DFT results

LaInZnTeSe2 (Pm) by mBJ → average electron effective mass 0.44 m0
MoSSe (Pnnm) by rVV10 (remark: doubtful) → average electron effective mass 0.62 m0
Ta2SbO7F (Cmmm) by PBEsol → average electron effective mass 0.31 m0
RbGaSbH (P3m1) by r²SCAN+D4 → average electron effective mass 0.08 m0
In6TaVO8 (Pmm2) by r²SCAN → average electron effective mass 0.86 m0
CsKNH5 (Cm) by PBEsol (remark: doubtful) → average electron effective mass 0.96 m0
CuInSeS (Cc) by HSE06 → average electron effective mass 0.12 m0
CsLiSeO4 (F-43m) by r²SCAN+rVV10 → average electron effective mass 0.61 m0
BeZnS2 (Pmc21) by r²SCAN (remark: doubtful) → average electron effective mass 0.39 m0
Sb4S3Se3 (Pmc21), 2D sheet, number of layers: 2 by LDA → average electron effective mass 0.23 m0
Sc2AlNbO7 (Cm) by vdW-DF3-opt1 (remark: doubtful) → average electron effective mass 2.17 m0
CsInBr3 (P-1) by LDA → average electron effective mass 0.91 m0
Li2TiTeO6 (R3) by rMS-RPBEl (remark: doubtful) → average electron effective mass 1.19 m0
CaZrAs2O8 (C2/m) by r²SCAN → average electron effective mass 0.88 m0
Ga2Al5N7 (C2/m) by LDA → average electron effective mass 0.40 m0
Ag2ZnSiS2Se2 (P1) by PBEsol → average electron effective mass 0.14 m0